r²SCAN+rVV10 gives trigonal LaYC (P3m1) a main component V<sub>zz</sub> of the EFG tensor at La of -18.4 ×10²¹ V/m², an electric field gradient asymmetry η at the lanthanum nucleus of 0.00, a La quadrupolar coupling magnitude of 91.8 MHz, a highest La NQR frequency of 19.7 MHz, a main component V<sub>zz</sub> of the EFG tensor at Y of 0.10 ×10²¹ V/m² and an electric field gradient asymmetry η at the yttrium nucleus of 0.00.
r²SCAN+U gives Bi2CoPtO8 (Cmmm) a plasma frequency ω<sub>p</sub> of 0.46 eV, a √⟨v_F²⟩ of 1.65 ×10⁵ m/s, a resistivity–mean free path product (ρλ) of 493 ×10⁻¹⁶ Ω m², a ħω_p,min of 0.43 eV, a largest principal plasma frequency of 0.50 eV and a resistivity × MFP along the best axis of 418 ×10⁻¹⁶ Ω m².
r2SCAN gives tetragonal Y<sub>3</sub>Cu<sub>4</sub>As<sub>4</sub>O<sub>2</sub> (I4/mmm) a 400–700 nm absorption cross section per volume of a sphere in water in the small-particle limit of 13 μm²/μm³ and a 700–1350 nm absorption cross section per volume of a sphere in water in the small-particle limit of 9.6 μm²/μm³.
r2SCAN predicts that tetragonal Au<sub>2</sub>HfGa (I4/mmm) has a density of electronic states at ε<sub>F</sub> of 0.41 per eV per atom.